## reaction Si2H6* → SiH3SiH2* + H* on Si-terminated CoSi2(111) precovered with 2.7 Me-amd per nm², 1.49 nm² cell, Me-amd: N,N'-dimethylacetamidinate
harmonic transition-state theory on optB88-vdW//rev-vdW-DF2 results
remark: the same calculation in rev-vdW-DF2 missed its lab check on clean surfaces' barriers; the layer rearranges into a lower form than its reference; the layer rearranges into a higher form than its reference, and a lower one may exist; the layer has a lower arrangement that the search missed
log10 of the reverse rate constant in s⁻¹ at 300 °C, per site at unit coverages: 4.2

## amorphous In-Ga-Zn oxide (In:Ga:Zn = 3:2:1), O atom (bonded to 2 In, 1 Ga and 1 Zn; 3.65 Å from the defect) at an O vacancy (charge +2; the missing O was bonded to 2 In, 1 Ga and 1 Zn; nearest metals Ga at 2.0 Å, In at 2.1 Å, Zn at 2.2 Å, In at 2.2 Å and In at 3.4 Å)
HSE06 on r2SCAN geometries results
remark: such values missed their lab check; a learned potential made the glass
¹⁷O C_Q: -3.08 MHz

## interstitial C near the interface of SiO2 on Si3N4, 1.3 Å into the amorphous SiO2 from interface 2, bonded to 1 N + 1 O + 1 Si at charge +2, bonded to 1 O + 2 Si at charge -2, Fermi level at the VBM of amorphous Si3N4, against graphite
DFT-HSE06 results
remark: one site in one model; not checked against measurements
formation energy for a defect charge of -1: 5.34 eV
formation energy for a defect charge of -2: 9.12 eV

## CH$_2$OH/Mo(321) with 1.2 preadsorbed C6H5C2H5 per nm², 1.67 nm² cell, PhEt: ethylbenzene
rev-vdW-DF2 results
net atoms-in-molecules (AIM) charge of the adsorbate: -0.49 e
work function shift upon adsorption: -0.06 eV
wavenumber of the stiffest harmonic adsorbate mode: 3150 1/cm

## amorphous In-Zn oxide (In:Zn = 1:2), O atom (bonded to 1 In and 3 Zn; 2.77 Å from the defect) at an O vacancy holding two H (charge 0; as two H on metals; the missing O was bonded to 2 In and 2 Zn; nearest metals In at 2.1 Å, Zn at 2.2 Å, Zn at 2.4 Å, In at 2.8 Å and Zn at 3.0 Å)
HSE06 on r2SCAN geometries results
remark: such values missed their lab check; a learned potential made the glass; includes a lasting rearrangement of the glass
¹⁷O C_Q: -1.12 MHz

## non-crystalline In–Ga–Zn oxide with [In]:[Ga]:[Zn] = 3:1:2, O atom (neighbours Ga at 1.88 Å (which has 4 O), In at 2.08 Å (5 O), Zn at 2.16 Å (4 O), In at 2.28 Å (6 O); 2.06 Å from the defect) at an O vacancy (charge +2; the missing O was bonded to 1 In, 1 Ga and 1 Zn; nearest metals Zn at 1.8 Å, Ga at 2.0 Å, In at 2.6 Å, In at 3.3 Å and In at 3.4 Å)
HSE06 ΔSCF on r2SCAN geometries results
remark: not checked against measurements; a learned potential made the glass; the structure isn't a minimum in HSE06; without the cell's charged background, about 0.2 eV higher per unit of positive charge
ΔE$_B$(O 1s) with respect to the pristine-film O average: 0.57 eV

## gaseous Si(tBu)F3, name: (tert-butyl)trifluorosilane
G0W0@ωB97X-D3(BJ)//ωB97X-D3(BJ) results
remark: not checked against measurements
E$_B$ of occupied level 12 (numbered from the HOMO, degenerate levels grouped): 20.2 eV
E$_B$ of occupied level 13 (numbered from the HOMO, degenerate levels grouped): 22.9 eV
E$_B$ of occupied level 14 (numbered from the HOMO, degenerate levels grouped): 26.0 eV
E$_B$ of occupied level 15 (numbered from the HOMO, degenerate levels grouped): 37.5 eV
E$_B$ of occupied level 16 (numbered from the HOMO, degenerate levels grouped): 38.3 eV

## α-quartz SiO2(10-10) with 7.6 vicinal silanols per nm², etch step (*O)2SiF2 + Cl2(g) → (*O)SiClF2 + *OCl (Cl2 breaking the Si-O back bond; once the site has reacted with 1 HF), 1.31 nm² cell
r2SCAN+rVV10 results
remark: charges from the smooth valence density
Bader effective charge of the reacting O atom at the reaction's saddle point: -1.14 e
Bader effective charge of the reacting Si atom at the reaction's saddle point: 3.20 e

## diamond-cubic germanium (space group Fd-3m, #227), interstitial Cr, at the measured lattice, charge +1, spin 5/2, about Td symmetry, nucleus: Ge with 4 Ge at 2.45 to 2.51 Å and 1 Cr at 2.86 Å, 2.86 Å from the atom with the most spin, mean of 6 alike
DFT-HSE06 results
remark: the isotropic part lacks core polarization
smallest-magnitude principal value of the ⁷³Ge hyperfine tensor: -0.51 MHz
⁷³Ge hyperfine principal value A$_2$ (ordered by magnitude): -1.02 MHz
⁷³Ge A-tensor eigenvalue of largest magnitude: -2.53 MHz

## protolytic elimination of CH$_4$ from Ta(CH$_3$)$_3$Cl$_2$ + CH$_3$OH to form Ta(CH$_3$O)(CH$_3$)$_2$Cl$_2$ in the gas phase
ωB97M-V//ωB97X-D3(BJ) results
Eckart tunnelling correction κ for the highest-energy TS at 100 °C: 2.7
Eckart tunnelling correction κ for the highest-energy TS at 200 °C: 1.8
Eckart tunnelling correction κ for the highest-energy TS at 300 °C: 1.5
Eckart tunnelling correction κ for the highest-energy TS at 400 °C: 1.3

## GaP (F-43m) with In replacing 3.12% of the Ga atoms (7.7×10²⁰ cm⁻³), neutral dopants in a periodic supercell, undoped r2SCAN lattice parameters, without SOC
HSE06 on r2SCAN geometries results
remark: not checked against measurements
conduction band velocity normalized to the undoped band's at the level one electron per dopant would reach (corrected for the dopant array's band folding): 1
unfolded conduction band (CB) weight at the Fermi level for an electron density equal to the dopant density: 98 %
In-projected weight of the conduction band at the E$_F$ expected for one electron per dopant: 1.7 %
CB weight on replaced host atom (undoped, at E$_F$ for n = N$_{dopant}$): 1.9 %

## interstitial hydrogen near the interface between Si$_2$N$_2$O and Si(001), d = 1.3 Å into Si from interface 2, 2-fold Si coordination for q = +1, 1-fold for q = -1
HISS results
remark: one site in one model; the same calculation in HSE06 missed its lab check
+1/0 trap level above the silicon valence band edge: 1.01 eV
0/-1 trap level above the silicon valence band edge: 1.37 eV

## reactant complex (RC) of SnCl$_2$ + CH$_3$CH(CH$_3$)OH → Sn(CH$_3$CH(CH$_3$)O)Cl + HCl, a gas-phase protolysis, singlet state
r2SCAN-D4//ωB97X-D3(BJ) results
remark: not checked against measurements
enthalpy relative to the separated reactants at 298 K: -80.9 kJ mol⁻¹

## P-for-Si substitution at the commensurate interface of tetragonal MoSi$_2$(110) with two-layer graphene, lowest-energy site, 1 solute per 0.71 nm², 4:13 surface-cell match, 13.9° rotation, graphene strained 2.1% and 1.8%
r2SCAN+rVV10 results
remark: an idealized interface, with no sites tried inside the graphene
r$_{min}$(P–Mo) measured from the solute: 2.53 Å
r$_{min}$(P–Si) measured from the solute: 2.56 Å
P solute charge from Bader analysis: -0.71 e
Voronoi volume of the P solute: 16.2 Å^3

## Ge dangling bond with two Ge and one O back bonds near the Ge(001)/Al$_2$O$_3$ interface, 0.9 Å into the Ge from interface 1, the upper (001) face of Ge against Al2O3, total charge +1, reaction: Ge-H → bare Ge + H in a nearby bond
DFT-HSE06 results
remark: one path at one site in one model; the bonds that change differ from those named; an end point may not be fully relaxed; not checked against measurements
E$_{final}$ (ref. neutral passivated site + h⁺ at the Ge VBM): 0.69 eV

## heavily Pb-doped Si$_3$Ge (P-4m2) with 6.25% substitution on the Ge sublattice (7.5×10²⁰ cm⁻³), neutral dopants arranged periodically in an ordered alloy, fixed undoped r2SCAN cell, without spin-orbit interaction
DFT-r2SCAN results
remark: not checked against measurements
energy of the conduction valley at 0.33 of the way from Γ to Z relative to the band edge in the undoped host: 0.189 eV
Δ energy of the conduction valley 0.33 of the way from Γ to Z above the CBM, doped vs. undoped: 0.042 eV